According to MACE-MPA-0 (machine-learned potential), NbVC2 [P4/mmm, #123] has a volume of 10 Å³/atom.

According to DFT-PBEsol, Lu2FeCoC2 [Pmmm, #47] (-1.2% biaxial strain in the (100) plane) (remark: doubtful: the average over energy may be far from the value at the Fermi level itself, and can even change the other way) has a density of states within about 0.2 eV of the Fermi level of 0.646 states/eV per atom.

At the MACE-MPA-0+D3(BJ) (machine-learned potential) level, 1T-SnS2 shows a bulk modulus of 42 GPa. Measurements on it find a bulk modulus of 29 GPa (berndtite, single crystal, linear P-V fit to 5 GPa, static compression).

At the DFT-PBE level, WVO4 [P21/c, #14] (+0.8% biaxial strain in the (010) plane) shows a longest distance from W to its first shell of neighbours of 1.990 Å and a strain normal to the (010) plane of -0.946 %.

At the DFT (LDA) level, ordered CuSn0.5Ge0.5O3 [R3, #146] shows a largest spin moment on one atom of 0.629 μB.

At the MACE-MPA-0+D3(BJ) (machine-learned potential) level, SnSi4C5 [R3m] (remark: without LO-TO splitting) shows a highest zone-center phonon frequency of 853 cm-1.

At the DFT-PBEsol level, NiCu2 [Fm-3m, #225] (remark: without LO-TO splitting) shows a highest zone-center phonon frequency of 289 cm-1.

According to PET-OMAD-S (machine-learned potential), cadmoselite (CdSe) (on the lattice of CdS) (remark: without LO-TO splitting) has a highest zone-center phonon frequency of 231 cm-1.

According to DFT-PBEsol, Li2TaNbO6 [C2/c] has an energy relative to the C2/m order of 0.431 meV/atom.

At the DFT-PBEsol level, Ag2NiGeO4 [Pmm2] (-2% biaxial strain in the (001) plane) shows a longest distance from O to its first shell of neighbours of 2.001 Å and a strain normal to the (001) plane of 2.799 %.

At the DFT (r2SCAN) level, GeSi2N4 [Pm, #6] shows a calculated smallest direct gap of 4.132 eV.

According to DFT-PBE, TaNbSe3 [P21/m, #11] (+1.5% uniaxial strain along [010]) has a lattice constant a of 6.630 Å, a lattice constant b of 3.485 Å, a lattice constant c of 9.226 Å, a density of 8.210 g/cm³, a mean distance to the nearest neighbour of 2.586 Å and a shortest distance from Ta to its first shell of neighbours of 2.531 Å.

At the DFT-PBE level, CuPt-type In0.5Ga0.5As (remark: doubtful) shows an elastic constant C44 of 27.40 GPa, a Poisson's ratio (Hill average) of 0.264, a Vickers hardness (empirical estimate) of 4.496 GPa, a longitudinal speed of sound in a polycrystal of 4.224 km/s, a transverse speed of sound in a polycrystal of 2.393 km/s and an elastic Debye temperature of 265.1 K.

At the PBEsol0 level, ordered CsPbCl1.5I0.5Br [Pmm2, #25] (-1% biaxial strain in the (001) plane) shows a calculated band gap of 3.0 eV.

At the MACE-MPA-0+D3(BJ) (machine-learned potential) level, γ-GaSe [R3m, #160] (+1.5% biaxial strain in the (0001) plane) (remark: without LO-TO splitting) shows a highest zone-center phonon frequency of 286 cm-1. Experiment gives unstrained GaSe (γ, R3m) a highest zone-centre phonon of 307.4 cm⁻¹ (single crystal, 298 K, A1 mode, Raman scattering).

At the DFT-PBEsol level, KAg2PS4 [I-42m] (at 4 GPa) shows a lowest optical phonon at the zone centre (negative if imaginary) of 12.45 cm⁻¹.

At the DFT-PBE level, Mn3Au3O8 [R32, #155] shows a density of states within about 0.4 eV of the Fermi level of 0.298 states/eV per atom, a spin polarisation near the Fermi level of -22.53 % and a largest spin moment on one atom of 3.358 μB.

According to DFT (r2SCAN), Pb2RuNbO6 [P4/mbm, #127] has a density of states within about 0.4 eV of the Fermi level of 0.254 states/eV per atom, a spin polarisation near the Fermi level of -76.11 % and a largest spin moment on one atom of 0.847 μB.

At the PBE+U level, HfZr2SiO8 [Cmm2] (remark: without LO-TO splitting) shows a highest zone-center phonon frequency of 786 cm-1.

At the DFT-PBEsol level, Si4C3Ge [Cm] (+2% uniaxial strain along [001]) shows a longest distance from Si to its first shell of neighbours of 2.047 Å and a mean transverse strain of -0.598 %.

At the DFT (r2SCAN) level, delta2-MoN shows a density of states within about 0.2 eV of the Fermi level of 0.838 states/eV per atom.

At the MACE-MPA-0 (machine-learned potential) level, ordered Sn0.5Ge0.5Te [R-3m, #166] (-1% biaxial strain in the (11-20) plane) shows a volume of 29 Å³/atom.

According to DFT (LDA), Ag2Li4BiSb [P4/nmm] (+1% uniaxial strain along [100]) has a volume of 17 Å³/atom.

At the DFT (r2SCAN) level, GaAlNSb [Pmm2, #25] (remark: doubtful: it includes the strain energy of another functional's geometry) shows a formation energy of -0.2 eV/atom.